Simulation summary

compound; system; functional; remark; result
the gas-phase ion-pair formation e⁻ + SiH2(NCMe) → SiH(NCMe)⁺ + H⁻ + e⁻; NCMe: acetonitrile; ωB97M-V//ωB97X-D3(BJ); not checked against measurements; thermochemical threshold at 0 K 8.44 eV
Ga0.75Sc0.25N, layered hexagonal, buckling suppressed by constraint, B dopant on 8.33% of cation sites; fully relaxed, single Ga32Sc12B4N48 SQS; r²SCAN+rVV10; not checked against measurements; "cell length a 3.332 Å; lattice constant c 4.736 Å"
otherwise H-covered 4H-SiC(0001); reaction SiH3Cl(g) → SiH3* + Cl* (dissociative adsorption) at two neighbouring top atoms (bare Si and bare Si), A = 0.98 nm² per surface cell; rev-vdW-DF2//r²SCAN+rVV10; "r2SCAN+rVV10 missed its lab check on barriers; a spin crossing wasn't calculated; its electronic state is in doubt"; "energy barrier measured from the adsorbed state 0.01 eV; relative energy of the transition state (zero = separated reactants) -0.27 eV; reverse activation energy 2.92 eV; E_a,overall (largest energy increase from any state to a later one) 0.01 eV"
OH-terminated amorphous SiO2 (4.1 OH nm⁻²); "surface O atom (bonded to Si, and to Sn of the adsorbate; 0.2 Å below the adsorbate-free surface's top heavy atom; one of 2 alike) beside the adsorbed product of the step O-H* + O-Sn(NMe2)3* → (O)2Sn(NMe2)2* + HNMe2 (earlier: Sn(NMe2)4 binds at O-H and loses NMe2 as HNMe2), surface coverage 0.69 nm⁻²"; PBEsol ΔSCF on r²SCAN+rVV10 geometries; "its lab check passed, but had no case like this; one small patch, and a learned potential made the glass; the surface is metastable, as it has a lower form; the product may have lower forms"; "O 1s XPS peak position on a binding-energy scale zeroed at the adsorbate-free surface's vacuum level and calibrated with one measured line 537.45 eV; O 1s core-level shift with respect to the substrate line -0.71 eV"
a Si dangling bond (backed by three Si) near the interface of SiO2 on Si(001) (model 3); 0.8 Å into the Si from interface 2, total charge +1, reaction: Si-H + H on an anion → bare Si + H2; HISS; "one path at one site in one model; the H2 is bound to the site; the same calculation in HSE06 missed its lab check"; reverse activation energy 0.31 eV
gas-phase dissociation Sn(SMe)4 → Sn(SMe)3 + SMe; -; B2GP-PLYP-D3(BJ)//ωB97X-D3(BJ); not checked against measurements; BDE(0 K) 2.80 eV
gas-phase dissociation SnCp2⁺ (rearranged) → SnCp + Cp⁺; -; ωB97M-V//ωB97X-D3(BJ); not checked against measurements; dissociation energy (T = 0 K) 3.80 eV
surface step SiClOC(CH3)(CHC(CH3)(O))* → SiOC(CH3)(CHC(CH3)(O))* + Cl* on the Si-terminated CoSi2(111) surface; -; rev-vdW-DF2; -; "Si–Cl distance in the transition state, breaking bond 3.12 Å; absolute value of the transition-state imaginary frequency, frozen slab 61 1/cm; Q_ads^TS (Bader, net) -1.76 e; zero-point energy correction to the forward activation energy -0.03 eV"
α-quartz germanium oxide; vacant Ge site, charge -2, atom: O with 2 Ge at 1.75 to 1.91 Å, part of the defect; r²SCAN ΔSCF; such values missed their lab check; "change in oxygen 1s binding energy from its perfect-crystal value -2.56 eV; O 1s initial-state CLS vs. defect-free bulk -2.30 eV; final-state term of the O 1s CLS (referenced to the defect-free bulk) -0.26 eV"
gas-phase oxidative addition Cu(hfac) + Si2H6 → Cu(SiH3)2(hfac); hfac: hexafluoroacetylacetonate; ωB97M-V//ωB97X-D3(BJ); -; "Eckart-barrier tunneling enhancement factor at the highest saddle point at 100 °C 1; Eckart-barrier tunneling enhancement factor at the highest saddle point at 200 °C 1; Eckart-barrier tunneling enhancement factor at the highest saddle point at 300 °C 1; Eckart-barrier tunneling enhancement factor at the highest saddle point at 400 °C 1"
2×1-reconstructed Ge(001), otherwise H-terminated; reaction BH3(g) → BH2* + H* (dissociative adsorption) at the two atoms of one dimer (bare Ge and bare Ge), A = 2.56 nm² per surface cell; RPBE//r²SCAN+rVV10; r2SCAN+rVV10 missed its lab check on barriers; "energy barrier measured from the adsorbed state 0.12 eV; relative energy of the transition state (zero = separated reactants) -0.82 eV"
two-atom system of uncharged Ne and Bi in free space; pair energy minus the sum of the isolated-atom energies, lowest state found; scalar-relativistic MP2; not checked against measurements; interaction energy at a separation of 0.8 Å 270.3 eV
a-InGaZnO4 at a low density of 5.53 g/cm³; metal atom (of those within 4 Å) whose 1s level changes most at an O vacancy (charge +2); HSE06 ΔSCF on r²SCAN geometries; "not checked against measurements; a learned potential made the glass; some sites include a lasting rearrangement of the glass"; "1σ spread of the Ga 2p core-level binding-energy shift over 10 sites where that atom is Ga 0.36 eV; 1σ spread of the In 3d core-level binding-energy shift over 14 sites where that atom is In 0.30 eV; 1σ spread of the Zn 2p core-level binding-energy shift over 8 sites where that atom is Zn 0.21 eV"
*SiH3Cl → *SiH2Cl + *H on NbSi2(10-12) (Si-terminated); -; rev-vdW-DF2; not checked against measurements; reaction energy with each species adsorbed separately -0.48 eV
interstitial H near the SiO2/GaN interfaces on both polar faces; in the amorphous SiO2 layer adjoining the N face of GaN, (000-1), 0.1 Å away from interface 2, the +1 charge state binding to 1 N, the -1 state to 1 Si; r2SCAN; "one site in one model; a metastable level in HSE06; the H stays a proton, with its electrons on the stack's own atoms; the same calculation in HSE06 missed its lab check"; ε(0/-1) − E_VBM, GaN 2.19 eV
interstitial H in amorphous In-Ga-Zn oxide (In:Ga:Zn = 1:1:2); mean over samples; HSE06 (relaxed in HSE06); "a learned potential made the glass; not checked against measurements; the RPA puts such levels lower in energy"; (+1/-1) transition level below the conduction band minimum (most stable site for each charge state, hydride only for charge -1) -0.77 eV